| Crystal | System | Theory | Remark | Result |
|---|---|---|---|---|
| low-density non-crystalline InGaZnO4 (mass density 5.24 g/cm³) | O atom (bonded to 2 In and 1 Ga; 3.41 Å from the defect) at an O vacancy (charge +2; the missing O was bonded to 1 In, 1 Ga and 1 Zn; nearest metals Ga at 2.1 Å, In at 2.4 Å, Zn at 2.4 Å, Zn at 2.8 Å and In at 3.2 Å) | DFT (r2SCAN) | such values missed their lab check; a learned potential made the glass | NQCC C_Q for ¹⁷O 5.13 MHz; EFG tensor asymmetry 0.68 |
| the gas-phase reaction In(OH) → In + OH | - | a collision-limit estimate on ωB97M(2)//PBE0-D3(BJ) | not checked against measurements; spin-orbit coupling is treated only roughly | log10(k∞,max/s⁻¹) at 200 °C -28.4; log10(k∞,max/s⁻¹) at 300 °C -20.8; log10(k∞,max/s⁻¹) at 400 °C -15.5 |